DFT results

| crystal | symmetry | system | method | remark | result |
|---|---|---|---|---|---|
| ordered Cd0.5Zn0.5Cl2 | No. 10 | - | PBE+D3(BJ) | - | wavenumber of the lowest-lying optical phonon at the Brillouin zone centre (negative if imaginary) 54.75 cm^-1; direction-averaged optical dielectric constant 3.512; isotropically averaged refractive index n(λ → ∞) 1.874 |
| Na3PS4 | No. 114 | at 6 gigapascals | LDA | doubtful | wavenumber of the lowest-lying optical phonon at the Brillouin zone centre (negative if imaginary) 46.48 cm^-1 |
| HfSi5C5Sn | No. 156 | - | SevenNet-l3i5 (machine-learned potential) | - | wavenumber of the lowest-lying optical phonon at the Brillouin zone centre (negative if imaginary) 16.93 cm^-1 |
| 2H-AgAlO2 | - | - | PBEsol | - | wavenumber of the lowest-lying optical phonon at the Brillouin zone centre (negative if imaginary) 48.60 cm^-1; direction-averaged optical dielectric constant 5.947; isotropically averaged refractive index n(λ → ∞) 2.438; birefringence (ne − no) -0.170 |
| HfTi2N3 | No. 164 | - | PET-MAD-S 1.6 (machine-learned potential) | - | wavenumber of the lowest-lying optical phonon at the Brillouin zone centre (negative if imaginary) 78.58 cm^-1 |
| WSSe | - | sheet | SevenNet-0 (machine-learned potential) | - | wavenumber of the lowest-lying optical phonon at the Brillouin zone centre (negative if imaginary) 132.2 cm^-1 |
| LaMnZn2 | No. 123 | - | PET-OMat-S (machine-learned potential) | - | wavenumber of the lowest-lying optical phonon at the Brillouin zone centre (negative if imaginary) 87.62 cm^-1 |
| 3R-CuInO2 | - | under biaxial strain of +0.5% in the (10-10) plane | PET-OMat-S (machine-learned potential) | - | wavenumber of the lowest-lying optical phonon at the Brillouin zone centre (negative if imaginary) 123.2 cm^-1 |